{"formula": "MnF3", "sg": "P6/m", "xc": "r²SCAN+U+rVV10", "bulk elastic modulus [GPa]": 72}
{"formula": "rock-salt LaO", "sg": "Fm-3m", "xc": "r²SCAN", "bulk elastic modulus [GPa]": 135}